Calculated properties

C₁₀H₁₀Br₄I₂N₂O₂U (P1̄, no. 2) was studied in r2SCAN+rVV10 shifted to the HSE06 gap, where its refractive index at long wavelengths equals 1.86, its electronic permittivity equals 3.46, its refractive index at 589 nm equals 1.92, its birefringence at long wavelengths equals 0.351, its birefringence at 589 nm equals 0.402 and its Abbe number equals 19.
Within r2SCAN shifted to the HSE06 gap, PbCu2SiS4 (P3221) is found to have a refractive index at long wavelengths of 2.71, an electronic permittivity of 7.37, a refractive index at 589 nm of 2.95, a birefringence at long wavelengths of 0.051, a birefringence at 589 nm of 0.061 and an onset of direct absorption at 1 per μm of 2.60 eV.
Within r2SCAN+rVV10 shifted to the HSE06 gap, Rb₃Ac₃PuS₈ (R3̄m, no. 166) is found to have a refractive index at long wavelengths of 2.06, an electronic permittivity of 4.22, a refractive index at 589 nm of 2.19, a birefringence at long wavelengths of 0.159, a birefringence at 589 nm of 0.255 and an onset of direct absorption at 1 per μm of 2.19 eV.
Within r2SCAN shifted to the HSE06 gap, Pb₂TmSbO₆ (C2/c, no. 15) is found to have a refractive index at long wavelengths of 2.23, an electronic permittivity of 4.95, a refractive index at 589 nm of 2.30, a birefringence at long wavelengths of 0.006, a birefringence at 589 nm of 0.006 and a Abbe number of 23.
MgIn₂Se₂S₂ (R3̄m, no. 166) was studied in r2SCAN+rVV10 shifted to the HSE06 gap, where its refractive index at long wavelengths equals 2.42, its electronic permittivity equals 5.87, its refractive index at 589 nm equals 2.62, its birefringence at long wavelengths equals 0.130, its birefringence at 589 nm equals 0.116 and its onset of direct absorption at 1 per μm equals 2.27 eV.
CdIn₂Br₂Cl₂ (C2/m, no. 12) was studied in r2SCAN+rVV10 shifted to the HSE06 gap, where its refractive index at long wavelengths equals 2.18, its electronic permittivity equals 4.76, its refractive index at 589 nm equals 2.32, its birefringence at long wavelengths equals 0.108, its birefringence at 589 nm equals 0.148 and its Abbe number equals 11.
Ba₄P₂O (Cmce, no. 64) was studied in r2SCAN+rVV10 shifted to the HSE06 gap, where its refractive index at long wavelengths equals 2.64, its electronic permittivity equals 6.97, its refractive index at 589 nm equals 3.18, its birefringence at long wavelengths equals 0.172, its birefringence at 589 nm equals 0.313 and its onset of direct absorption at 1 per μm equals 1.66 eV.
Within r2SCAN+rVV10 shifted to the HSE06 gap, SrN₂Br₂ (C2/m, no. 12) is found to have a refractive index at long wavelengths of 1.59, an electronic permittivity of 2.52, a refractive index at 589 nm of 1.61, a birefringence at long wavelengths of 0.067, a birefringence at 589 nm of 0.069 and a Abbe number of 41.
Within r2SCAN shifted to the HSE06 gap, Sr₂LuOsO₆ (P2₁/c, no. 14) is found to have a refractive index at long wavelengths of 2.17, an electronic permittivity of 4.72, a refractive index at 589 nm of 2.30, a birefringence at long wavelengths of 0.042, a birefringence at 589 nm of 0.084 and an onset of direct absorption at 1 per μm of 2.79 eV.
Within r2SCAN+rVV10 shifted to the HSE06 gap, K3LaEr2S6 (C2/m) is found to have a refractive index at long wavelengths of 2.15, an electronic permittivity of 4.61, a refractive index at 589 nm of 2.24, a birefringence at long wavelengths of 0.104, a birefringence at 589 nm of 0.130 and a Abbe number of 16.
Within r2SCAN+rVV10 shifted to the HSE06 gap, NaInGeTe₄ (I4̄, no. 82) is found to have a refractive index at long wavelengths of 2.79, an electronic permittivity of 7.76, a refractive index at 589 nm of 3.33, a birefringence at long wavelengths of 0.146, a birefringence at 589 nm of 0.158 and an onset of direct absorption at 1 per μm of 2.23 eV.
Within r2SCAN+rVV10 shifted to the HSE06 gap, K₃PmY₂Te₆ (C2/m, no. 12) is found to have a refractive index at long wavelengths of 2.48, an electronic permittivity of 6.16, a refractive index at 589 nm of 2.78, a birefringence at long wavelengths of 0.167, a birefringence at 589 nm of 0.299 and an onset of direct absorption at 1 per μm of 2.85 eV.
Within r2SCAN+rVV10 shifted to the HSE06 gap, AgHgSI (P212121) is found to have a refractive index at long wavelengths of 2.40, an electronic permittivity of 5.76, a refractive index at 589 nm of 2.57, a birefringence at long wavelengths of 0.196, a birefringence at 589 nm of 0.233 and an onset of direct absorption at 1 per μm of 2.61 eV.
Within r2SCAN shifted to the HSE06 gap, BiCu₂O₂(PO₄) (Pnma, no. 62) is found to have a refractive index at long wavelengths of 2.01, an electronic permittivity of 4.06, a refractive index at 589 nm of 2.07, a birefringence at long wavelengths of 0.156, a birefringence at 589 nm of 0.190 and a Abbe number of 22.
Within r2SCAN shifted to the HSE06 gap, HoPtF₇ (P2₁/c, no. 14) is found to have a refractive index at long wavelengths of 1.63, an electronic permittivity of 2.65, a refractive index at 589 nm of 1.65, a birefringence at long wavelengths of 0.012, a birefringence at 589 nm of 0.012 and a Abbe number of 48.
Ba3In4O9 (R32) was studied in r2SCAN shifted to the HSE06 gap, where its refractive index at long wavelengths equals 2.01, its electronic permittivity equals 4.04, its refractive index at 589 nm equals 2.07, its birefringence at long wavelengths equals 0.052, its birefringence at 589 nm equals 0.055 and its Abbe number equals 23.